DFT results

r2SCAN run on interstitial O atom in the vicinity of the a-HfO₂/a-InGaZn₄O₇ interface, 1.0 Å into the amorphous InGaZn4O7 from interface 2, bonded to 2 O at charge +2, bonded to 2 Hf + 1 Zn at charge -2 (remark: one site in one model; one charge is only metastable; the glass itself may hold the carrier; the defect moves or rebonds away from this site; the same calculation in HSE06 missed its lab check) finished: transition level above valence band of amorphous InGaZn4O7 (+1/0) = -0.14 eV
r2SCAN run on interstitial O atom in the vicinity of the a-Al₂O₃/a-InGaZn₄O₇ interface, 4.4 Å into the amorphous Al2O3 from interface 1, bonded to 3 Al at charge +2, bonded to 4 Al at charge -2 (remark: one site in one model; one charge is only metastable; the glass itself may hold the carrier; the defect moves or rebonds away from this site; its depth differs with its charge; the same calculation in HSE06 missed its lab check) finished: transition level above valence band of amorphous InGaZn4O7 (+1/0) = -0.04 eV